With r²SCAN, we obtain for As2S3Sc6Te (C2/m) a Sc 3d projected DOS at the Fermi level (states/eV per Sc atom) of 0.68, an As 4s projected DOS at the Fermi level (states/eV per As atom) of 0.003, an As 4p projected DOS at the Fermi level (states/eV per As atom) of 0.067, a Te 5s projected DOS at the Fermi level (states/eV per Te atom) of 0.003, a Te 5p projected DOS at the Fermi level (states/eV per Te atom) of 0.070 and a S 3p projected DOS at the Fermi level (states/eV per S atom) of 0.040.

Calculations on Au2MgZn2 (I4/mmm) with r²SCAN yield an Au 5d projected DOS at the Fermi level (states/eV per Au atom) of 0.048 and a Zn 3d projected DOS at the Fermi level (states/eV per Zn atom) of 0.006.